Computed values

We ran r2SCAN on an O atom (bonded to 2 In, 1 Ga and 1 Zn; 2.77 Å from the defect) at an O vacancy (charge 0; the missing O was bonded to 2 In and 1 Zn; nearest metals Zn at 1.7 Å, In at 1.8 Å, In at 2.3 Å, Ga at 3.2 Å and Ga at 3.2 Å) in InGaZnO4 (amorphous, quench rate = 270 K/ps) (remark: not checked against measurements; a learned potential made the glass; with the core hole its sign may differ) and found that its initial-state contribution to the O 1s binding energy shift from the average over O atoms in the defect-free film is 0.01 eV and its defect-induced initial-state shift in the O 1s binding energy of the same atom is 0.08 eV.